PBEsol gives ordered Hg0.25Zn0.75S (Pm) (at 6 GPa) a volume of 19.2 Å³/atom. PET-OMat-S (machine-learned potential) predicts that CoNi3AgCd3 (P4mm) has an elastic constant C44 of 44.94 GPa. r²SCANh predicts that Y3Si6N11 (P4bm) has a computed smallest direct gap of 4.303 eV. LDA predicts that VTiCN (P4/mmm) (+2.4% shear strain between [001] and [110]) has a density of states within about 0.2 eV of the Fermi level of 0.513 states/eV per atom, a mean Fermi velocity of 5.017 10⁵ m/s, an energy relative to the unstrained cell of 3.360 meV/atom and a shear stress of 5.065 GPa.